{"formula": "Cl6 Mn1 Na1 Rb1", "sg": "P312, No. 149", "xc": "r2SCAN+U+rVV10", "calculated energy gap [eV]": 1.44}
{"formula": "In2 Rh1 Ru1", "sg": "Fm-3m, No. 225", "xc": "DFT-r2SCAN", "mean Ru Bader volume [Å³]": 18.0, "mean Rh Bader volume [Å³]": 17.9, "mean In Bader volume [Å³]": 14.8}
{"formula": "Au1 In1 Pd3 Sr1", "sg": "P-6m2, No. 187", "xc": "DFT-r2SCAN", "width of the photon-energy range with hyperbolic dispersion [eV]": 0.00, "⟨ε_2^inter⟩ (800–2500 nm)": 25}
{"formula": "Al1 Cu2", "sg": "Cmcm, No. 63", "expt.": "Al1 Cu2 (γ): formation enthalpy = -0.238 eV/atom", "xc": "DFT-r2SCAN", "ΔE_f [eV atom⁻¹]": -0.22}
{"formula": "In1 Sc4 Zr1", "sg": "Pmmm, No. 47", "xc": "DFT-r2SCAN", "mean net atomic charge of Sc from Bader analysis [e]": 0.96, "mean net atomic charge of Zr from Bader analysis [e]": -1.94, "mean net atomic charge of In from Bader analysis [e]": -1.90}
{"formula": "F9 Sb1 Sn3", "sg": "Pbcm, No. 57", "xc": "DFT-r2SCAN", "number of electrons in occupied 5p states per Sb atom": 1.2, "mean energy of the filled antimony 5p states measured from the valence band edge [eV]": -4.38, "number of electrons in occupied 2p states per F atom": 5.6, "mean energy of the filled fluorine 2p states measured from the valence band edge [eV]": -4.05}
{"formula": "Y2Cu2SnGe", "sg": "P3m1", "xc": "DFT-r2SCAN", "nearest-neighbour bond length d(Cu–Ge) [Å]": 2.59, "nearest-neighbour bond length d(Cu–Sn) [Å]": 2.61, "nearest-neighbour bond length d(Y–Cu) [Å]": 2.89}
{"formula": "Ag1 F5 Pd2", "sg": "C2/m, No. 12", "xc": "DFT-r2SCAN", "number of electrons in occupied 4d states per Ag atom": 9.9, "mean energy of the filled silver 4d states measured from the valence band edge [eV]": -2.29, "number of electrons in occupied 4d states per Pd atom": 8.4, "mean energy of the filled palladium 4d states measured from the valence band edge [eV]": -2.65, "number of electrons in occupied 2p states per F atom": 5.6, "mean energy of the filled fluorine 2p states measured from the valence band edge [eV]": -5.27}
{"formula": "Li2 O6 Te1 W1", "sg": "P2_1/c, No. 14", "xc": "r2SCAN shifted to the HSE06 gap", "n_b(589 nm)": 2.00, "refractive index at 589 nm at 49° to the c axis": 2.08, "principal refractive index at 589 nm (15° from a)": 2.17}
{"formula": "Ba2 In2 Sn7", "sg": "C2/m, No. 12", "xc": "DFT-r2SCAN", "closest Sn–Sn contact distance [Å]": 2.84, "nearest-neighbour bond length d(In–Sn) [Å]": 3.13, "nearest-neighbour bond length d(Ba–Sn) [Å]": 3.51}
{"formula": "Hf1 O8 Sr6", "sg": "Fm-3m, No. 225", "xc": "DFT-r2SCAN", "effective mass of electrons [mₑ]": 0.52}
{"formula": "Ca1 Cl8 Hf1 Li2", "sg": "P-1, No. 2", "xc": "r2SCAN+rVV10", "V_zz(Li) [×10²¹ V/m²]": 0.082, "quadrupole asymmetry parameter for lithium": 0.24, "absolute value of eQV_zz/h at the lithium nucleus [MHz]": 0.079, "Li NQR frequency ν_NQR (highest line) [MHz]": 0.040, "V_zz(Ca) [×10²¹ V/m²]": -2.94, "quadrupole asymmetry parameter for calcium": 0.89}
{"formula": "O2 Pm1 Pr1 S1", "sg": "P3m1, No. 156", "xc": "DFT-r2SCAN", "remark": "4f levels left out", "calculated energy gap [eV]": 3.22}
{"formula": "Ag2 H6 K1 Rb3", "sg": "P-3m1, No. 164", "xc": "DFT-r2SCAN", "number of electrons in occupied 4p states per Rb atom": 6.0, "mean energy of the filled rubidium 4p states measured from the valence band edge [eV]": -10.92, "number of electrons in occupied 3p states per K atom": 6.0, "mean energy of the filled potassium 3p states measured from the valence band edge [eV]": -13.33, "number of electrons in occupied 4d states per Ag atom": 9.9, "mean energy of the filled silver 4d states measured from the valence band edge [eV]": -3.12}
{"formula": "B1 Co1", "sg": "I4_1/amd, No. 141", "xc": "DFT-r2SCAN", "interband contribution to ε_2 at 0.5 eV": 28, "interband contribution to ε_2 at 0.75 eV": 25, "interband contribution to ε_2 at 1 eV": 30, "interband contribution to ε_2 at 1.25 eV": 33, "interband contribution to ε_2 at 1.5 eV": 31, "interband contribution to ε_2 at 2 eV": 32}
{"formula": "Al5 Ga4 Zn2", "sg": "P-1, No. 2", "xc": "DFT-r2SCAN", "number of electrons in occupied 3p states per Al atom": 2.2, "normalized first moment of the occupied Al 3p projected density of states about E_F [eV]": -4.53}